First-principles data

Q: What does r2SCAN meta-GGA give for a Ga atom (bonded to 4 O; 3.43 Å from the defect) at an O vacancy holding one H (charge +1; as H on metal; the missing O was bonded to 1 In, 1 Ga and 1 Zn; nearest metals Zn at 1.8 Å, In at 2.0 Å, Ga at 2.8 Å, Zn at 3.0 Å and Zn at 3.3 Å) in InGaZnO$_4$ in a low-density amorphous state at 5.24 g/cm³ (remark: such values missed their lab check; a learned potential made the glass; the structure isn't a minimum in HSE06)?
A: The NQCC C_Q for Ga-71 is -16.8 MHz and the η$_Q$ is 0.29.